* CaYAuSi3 in Fmmm, 197Au Mössbauer spectrum: r²SCAN Au Mössbauer ΔE_Q 2.73 mm/s, EFG tensor eigenvalue V_zz for Au 25.8 ×10²¹ V/m², Au quadrupolar asymmetry parameter η_Q 0.02
* trigonal Sr2IrZn6 in P-3m1, 193Ir Mössbauer spectroscopy: r²SCAN Ir Mössbauer ΔE_Q -0.23 mm/s, EFG tensor eigenvalue V_zz for Ir -1.49 ×10²¹ V/m², Ir quadrupolar asymmetry parameter η_Q 0.00